Simulation summary

| Compound | Case | Functional | Remark | Dissociation energy into adsorbed 2-atom and 2-atom clusters [eV] |
|---|---|---|---|---|
| a 4-atom Co cluster on bare rutile TiO2(110) | lowest form found, unreacted with the surface | HSE06+D3(BJ)//r2SCAN+rVV10 | the same calculation in r2SCAN+rVV10 missed its lab check; includes a change of depth between the clusters; another search's cluster is lower in this method; the program warned about an electronic state; depends on the slab's thickness | 0.72 |
| Sn4 adsorbed on clean wurtzite ZnO(10-10) | lowest-energy isomer identified, without surface reaction | rev-vdW-DF2 | the same calculation in r2SCAN+rVV10 missed its lab check | 1.08 |